model SiOCH: methylated a-SiO2, 2.8 Si-CH3 nm⁻², 1.4 OH nm⁻², reaction OH* + aniline → NHPh* + H2O, 10 Pa gas pressure, 1.45 nm² cell
functional: transition-state theory on optB88-vdW//r2SCAN+rVV10
remark: not checked against measurements; one patch of a glass that a learned potential made; the slab may have a lower form; with estimated vibrations
Arrhenius activation energy for product desorption into the gas phase at 250 °C: 0.41 eV
250 °C desorption rate constant of the gaseous product, as log10(k/s⁻¹): 12.6